Calculated properties

## a free-standing (100) film of 6 cation layers cut from polar orthorhombic (Pca21) Hf0.5Zr0.5O2, polar axis c, Hf and Zr in alternate planes, 1×2 cell, bare, doped with 2 Lu for Hf and 1 O vacancy per 51 Å² cell, dopants in the second cation layer at the face with the lower vacuum level before doping
LDA on r2SCAN+rVV10 geometries results
remark: the same calculation in r2SCAN+rVV10 missed its lab check; the doped film is only metastable; includes a rearrangement of a face with the dopants in the middle
ΔE<sub>seg</sub>(Lu) relative to the middle of the film, < 0 if favorable: -0.120 eV per Lu

## slab model of the monoclinic ZrO<sub>2</sub> (001) surface (P21/c, free-standing, 6 cation layers), 2×1 cell, bare, 2 Lu_Zr + 1 V_O per 54 Å² cell, dopants in the second cation layer
one-shot HSE06 on r2SCAN+rVV10 orbitals and geometries results
remark: the same calculation in r2SCAN+rVV10 missed its lab check; includes a move of the O vacancy to the surface; the doped film is only metastable with the dopants in the middle
ΔE<sub>seg</sub>(Lu) relative to the middle of the film, < 0 if favorable: -0.506 eV per Lu